DFT results

## (0001) ilmenite-type ZnSnO3 surface
HSE06, with the vacuum from r²SCAN+rVV10 results
ionisation potential at the HSE06 level: 7.85 eV
HSE06 electron affinity of the most stable surface: 4.45 eV

## AgBiCr2O8 [I-4], (112) surface
HSE06, with the vacuum from r²SCAN+rVV10 results
ionisation potential at the HSE06 level: 7.88 eV
HSE06 electron affinity of the most stable surface: 5.37 eV

## (001) Nb2TeSe2O13 surface [C2]
HSE06, with the vacuum from r²SCAN+rVV10 results
ionisation potential at the HSE06 level: 9.85 eV
HSE06 electron affinity of the most stable surface: 5.66 eV

## (10-14) CuTaO3 surface [R-3c]
HSE06, with the vacuum from r²SCAN+rVV10 results
ionisation potential at the HSE06 level: 6.02 eV
HSE06 electron affinity of the most stable surface: 3.91 eV